r2SCAN ΔSCF on r2SCAN+rVV10 geometries run on hydroxylated (0001) slab of hexagonal La₂O₃ (OH coverage: 10.0 nm⁻²), Hf atom (in C6H17HfN2O; bonded to 2 N and O, and to 3 O of the surface) of the adsorbed product of the step O-Hf(NEtMe)3* + H2O → O-Hf(NEtMe)2(OH)* + HNEtMe (earlier: Hf(NEtMe)4 binds at O-H and loses NEtMe as HNEtMe), θ = 0.83 nm⁻² (remark: its lab check passed, but had no case like this; one of several forms of this termination; the surface is metastable, as it has a lower form; its calibration, in a metal, may not carry over; the product may have lower forms; a little less sure, as it converged slowly; less sure for a transition metal in a compound) finished: Hf 4f7/2 core-level binding energy (CLBE, from the surface's pre-adsorption vacuum level, aligned to one measured peak) = 19.07 eV
r²SCAN run on rhombohedral indium gallium zinc oxide in R3m, no. 160, Sr_In finished: Q_Bader(Sr), q = +1 = 1.60 e